Simulation summary

| Formula | Space group | System | Functional | Remark | Result |
|---|---|---|---|---|---|
| hydrogen-terminated germanium (110) with one Ge-H bond per top-layer atom | - | etch step (*Ge)(*GeH)2GeF + HCl(g) → (*Ge)(*GeH)GeClF + *GeH2 (HCl breaking the Ge-Ge chain bond), simulation cell of 1.36 nm² | r²SCAN+rVV10 | not checked against measurements | E_ads of the reactant (negative if bound) -0.34 eV; ΔE_rxn from isolated reactants to product 0.28 eV |
| bare TiN(100) | - | F atom (in C4F6; bonded to C; F-C 1.30 Å; one of 2 alike) of reacted octafluorocyclobutane (split into C4F6 (on Ti) and 2 × F (on Ti)), coverage 0.86 per nm² | r²SCAN+rVV10 | other products may be lower | height along the surface normal, measured from the adsorbate-free slab's topmost heavy atom 4.6 Å |
| wurtzite-structure AlN with 25% of its cation sites occupied by Dy | - | stress-free, Al36Dy12N48 SQS supercell, one configuration, monodomain | DFT (PBEsol) | not checked against measurements | 33 component of the piezoelectric stress tensor e 1.95 C/m2; 31 component of the piezoelectric stress tensor e -0.75 C/m2; 15 component of the piezoelectric stress tensor e -0.41 C/m2; piezoelectric modulus e31,f of a laterally clamped film -1.68 C/m2 |
| Na3AgIn2 | Fd-3m | r2SCAN structure | r²SCAN + spin-orbit coupling | - | ballistic conductance per unit area across the (001) plane 0.219 ×10¹⁵ S/m²; ballistic conductance per unit area across the (110) plane 0.219 ×10¹⁵ S/m²; ballistic conductance per unit area across the (111) plane 0.212 ×10¹⁵ S/m² |
| cyclo[C(C)CHCHC(CC)CHCH]_ad → CHCHC(CC)CHCHCC_ad on the (0001) surface of Ru | - | - | rev-vdW-DF2 | not checked against measurements | reaction energy E_rxn, non-interacting separate adsorbates 0.60 eV |
| gas-phase EI fragmentation pathway HCOCl + e⁻ → ClCO + H⁺ + 2e⁻ | - | - | B2GP-PLYP-D3(BJ)//ωB97X-D3(BJ) | not checked against measurements | minimum energy thermochemically required for the reaction at 0 K 17.36 eV |
| gas-phase fragmentation of the RuOCl4⁻ anion to O⁻ and neutral RuCl4 | - | - | ωB97M-V//ωB97X-D3(BJ) | not checked against measurements; unsure, as CCSD(T) disagrees; a ground state's spin is unsure | dissociation energy D_0 6.14 eV |
| free-standing 1T-HfS2 monolayer with Br at the S site | - | - | dielectric-dependent range-separated hybrid r²SCAN | a shallow level, mostly set by the cell's size; depends on the cell's size; such values missed their lab check | (+1/0) charge transition level above the VBM 2.37 eV; donor ionization energy (+1/0) 0.68 eV; ε(+1/0) vs. vacuum -5.12 eV |
| one Ag atom on free-standing monolayer 1H-TaS2 with one Ta vacancy | - | - | r²SCAN+rVV10 on rev-vdW-DF2 geometries | this method missed its lab check; noisy, as this method makes the sheet falsely magnetic | adsorption energy at the most stable site, relative to the isolated atom (positive = bound) 4.11 eV; energy of the transition state for crossing the sheet, with the free atom as zero -3.12 eV; lowest-energy-site energy with respect to an adatom on the pristine monolayer -2.04 eV; relative energy of the pass-through transition state (zero: adatom on pristine sheet) -1.05 eV |
| RuCp2 adsorbed on fluorinated monoclinic ZrO2(-111), with 18.0 F per nm² | - | adsorbed as the whole molecule, 0.75 per square nanometre | r²SCAN+rVV10 | the surface is metastable, as it has a lower form; a bond of the surface opens | shortest adsorbate–surface Ru–Zr distance 2.86 Å; shortest adsorbate–surface C–Zr distance 2.74 Å; largest-magnitude change in Ru-C bond length on adsorption (signed) 0.037 Å; largest C-C bond length change upon adsorption 0.013 Å |
| the gas-phase dissociation Ta(NtBu)F → TaF + NtBu | - | - | PBE0-D3(BJ)//ωB97X-D3(BJ) | not checked against measurements | BDE(0 K) 5.92 eV |
| vacant O site near the interface of (001)-oriented monoclinic HfO2 on amorphous SiO2 | - | 6.0 Å into the amorphous SiO2 from interface 1, total charge 0, reaction: Si-Si + H2 → Si-H + H-Si | DFT (r2SCAN) | one path at one site in one model; an end point may not be fully relaxed; not checked against measurements | transition-state energy relative to the isolated neutral site and gas-phase H2 2.52 eV; final-state energy relative to the isolated neutral site and gas-phase H2 0.01 eV |
| Rh(CH2CHCH2)(CO)2* → Rh(CH2CHCH)(CO)2* + H* on Al/Rh-terminated RhAl(110) | - | - | rev-vdW-DF2 | this method puts whole depositions too far uphill | reaction energy E_rxn, non-interacting separate adsorbates 0.04 eV |
| amorphous HfO2 film surface with an areal OH density of 6.7/nm² | - | reaction Hf(NMe2)4 → HfC8H24N4(H)* (in which the surface's O-H bond parts, with what it took from the surface in brackets; Hf(NMe2)4 = tetrakis(dimethylamido)hafnium) at a full inhibitor layer of (diethylamino)trimethylsilane (bound by SiMe3(NEt2) + H* → SiC3H9* + C4H11N; 2.5 per nm²), 1.19 nm² surface unit cell, gas-phase pressure of 10 Pa | transition-state theory on r²SCAN+rVV10 | not checked against measurements; one patch of a glass that a learned potential made; with estimated vibrations | Arrhenius activation energy for reaction from the adsorbed state (250 °C) 0.25 eV; base-10 logarithm of the Arrhenius A factor for reaction from the adsorbed precursor state in s⁻¹ at 250 °C 11.0; log10 of the first-order rate constant for reaction of the adsorbed species, in s⁻¹, at 250 °C 8.6; log10(r_fwd / s⁻¹) per site at 250 °C, reverse reaction neglected -2.1 |
| 4-layer WS2 with AbA BcB CaC AcA stacking | - | stacking notation starts at the bottom, capitals mark anions | r²SCAN+rVV10 | not checked against measurements | energy of the valence band top at the Gamma point measured from the vacuum level above -5.378 eV; layer 1 contribution to the VBM (layers counted from the bottom) 6 %; layer 2 contribution to the VBM (layers counted from the bottom) 34 %; layer 3 contribution to the VBM (layers counted from the bottom) 46 %; layer 4 contribution to the VBM (layers counted from the bottom) 14 %; conduction band edge at K with respect to the vacuum level above the slab -4.097 eV |
| surface reaction cyclo[C(CHCH2)CHCHCHCHCH](ads) → cyclo[C(CHCH)CHCHCHCHCH](ads) + H(ads) on Mo(111) | - | - | harmonic transition-state theory on optB88-vdW//rev-vdW-DF2 | the same calculation in rev-vdW-DF2 missed its lab check on barriers | 200 °C forward rate constant, log10(k/s⁻¹) 5.0; 300 °C forward rate constant, log10(k/s⁻¹) 6.3; 400 °C forward rate constant, log10(k/s⁻¹) 7.3; log10 of the backward rate constant in site⁻¹ s⁻¹ at 300 °C and unit coverages 5.7; log10 of the reaction probability per gas-surface collision at 300 °C 0.0 |